First-principles data

Within PBE0-D3(BJ)/SMD//B3LYP-D4, Si-H bond cleavage in SiH2(GeH3)-H (SiGe cluster model) by aqueous HF2⁻ (microsolvated by 3 extra waters, 1 mol/L etchant, associative route) (remark: this method missed its lab check; the change with temperature is unreliable) is found to have a log10 of the pseudo-first-order Eyring rate constant per bond in s⁻¹ at 80 °C and 1 mol/L etchant of 0.8.
Within ωB97X-D3(BJ), gaseous HfHF⁺ (doublet, cation of: fluorohydridohafnium) is found to have a Hirshfeld charge on Hf of 1.25 e, a Hirshfeld charge on H of -0.09 e, a Hirshfeld charge on F of -0.16 e, a Hirshfeld spin population on the Hf atom of 0.98, a Hirshfeld spin population on the H atom of 0.01 and a Hirshfeld spin population on the F atom of 0.01.
A random distribution of nitrogen vacancies in HfN [Fm-3m] (defect-to-lattice-site ratio 2.9:100, corresponding to 6% of the nitrogen positions) was studied in DFT (PBEsol), where its ρ_calc equals 14.1 g cm⁻³ and its volume change relative to the perfect crystal with the same number of lattice sites (uncertainty at least 0.5 percentage points) equals 0.0 %.
(dimethylamino)trimethylsilane adsorbed on clean, unfunctionalized surface of amorphous HfO2 (1.19 nm² supercell) was studied in transition-state theory on rev-vdW-DF2//r2SCAN+rVV10 (remark: this method missed its lab check on desorption; one patch of a glass that a learned potential made), where its Arrhenius activation energy Ea,des for desorption of the intact molecule, T = 250 °C equals 1.40 eV, its log10(k_des/s⁻¹) for molecular desorption at 150 °C equals 2.3, its log10(k_des/s⁻¹) for molecular desorption at 250 °C equals 5.5, its log10(k_des/s⁻¹) for molecular desorption at 350 °C equals 7.7 and its log10(k_des/s⁻¹) for molecular desorption at 450 °C equals 9.2.
Within transition-state theory on HSE06-D3(BJ)//r2SCAN+rVV10, pyridine adsorbed on Cu2O(100) with 5.6 bridging OH per 100 Å² (model for the native oxide on copper) (1.43 nm² supercell, gas pressure 10 Pa) (remark: not checked against measurements) is found to have a log10(θ) at adsorption-desorption equilibrium for the intact molecule, 250 °C, reactions ignored of -5.2.
the gas-phase dissociative ionization e⁻ + SnF2Cl2 → SnF2Cl + Cl⁺ + 2 e⁻ was studied in r2SCAN-D4//ωB97X-D3(BJ) (remark: not checked against measurements), where its 0 K thermochemical limit for the reaction equals 16.52 eV.
Within DFT (PBEsol), boron replacing silicon in TiSi2 [Cmcm] (Wyckoff 4c site of Si, shortest interatomic distance 2.38 Å (to Si)) (remark: not checked against measurements) is found to have a formation energy above that of the most favorable B site, at the Ti-rich extreme where the formation energy of a native defect falls to zero of 0.00 eV, a formation energy above that of the most favorable B site, at the Si-rich extreme where the formation energy of a native defect falls to zero of 0.00 eV and a defect formation energy relative to the lowest-energy B site, with chemical potentials halfway between their extremes of 0.00 eV.
An O atom (bonded to 1 In, 1 Ga and 1 Zn; 3.84 Å from the defect) at interstitial H (charge -1; as a hydroxyl; nearest metals Ga at 2.4 Å, Ga at 2.5 Å, Ga at 2.7 Å, In at 2.8 Å and Ga at 2.9 Å) in InGaZnO4 with an amorphous structure was studied in HSE06 on r2SCAN geometries (remark: such values missed their lab check; a learned potential made the glass; it may ionize in a larger cell; metals trap two of the electrons, and in HSE06 such forms are almost never as stable as charge +1), where its oxygen-17 quadrupolar coupling C_Q equals 4.35 MHz.